Computed values

Sn6SiO8 in P63mc, No. 186, -2.4% biaxial strain in the (0001) plane / DFT (PBEsol) / computed E_g 1.27 eV
AlCu in P-6m2, +2.4% biaxial strain in the (0001) plane, other dimensions held / SevenNet-l3i5 (machine-learned potential) / elastic strain energy 11.77 meV/atom / ⟨σ_∥⟩ (tension positive) 5.388 GPa